- niobium nickel silicide Nb3NiSi3 (C2/m): r2SCAN imaginary part of the dielectric constant due to interband transitions at 3 eV 16, imaginary part of the dielectric constant due to interband transitions at 5 eV 11
- intermetallic Co7Rh (P-6m2): r2SCAN average QTAIM atomic volume of Co 10.7 Å3, average QTAIM atomic volume of Rh 14.5 Å3
- strontium magnesium germanide SrMgGe (P-62m): r2SCAN real dielectric function ε1(633 nm) 6.0, imaginary dielectric function ε2(633 nm) 35
- EuGa2 (P6/mmm): r2SCAN average QTAIM atomic volume of Eu 21.7 Å3, average QTAIM atomic volume of Ga 24.8 Å3
- cesium copper palladium bromide Cs2Cu2PdBr6 (C2/m): r2SCAN+rVV10 shifted to the HSE06 gap zero-frequency electronic refractive index 2.18, electronic dielectric constant 4.75, index of refraction n for 589 nm light 2.87, birefringence in the long-wavelength limit 0.529, 589 nm birefringence 1.648, optical absorption edge at 1 μm⁻¹ (direct transitions only) 1.82 eV
- C2H12FeN10O6 (P-1): r2SCAN+rVV10 Fe 3d PDOS at EF (states/eV/Fe atom) 0.90, C 2p PDOS at EF (states/eV/C atom) 0.014, O 2p PDOS at EF (states/eV/O atom) 0.002, N 2p PDOS at EF (states/eV/N atom) 0.068, H 1s PDOS at EF (states/eV/H atom) 0.001
- intermetallic V6MnAl (Amm2): r2SCAN shortest V–V bond length 2.50 Å, minimum V–Mn interatomic distance 2.55 Å, minimum V–Al interatomic distance 2.59 Å
- intermetallic Hf2ZrAg (P4/mmm): r2SCAN spectral width of the hyperbolic regime 0.00 eV, mean imaginary part of the interband dielectric function from 800 to 2500 nm 42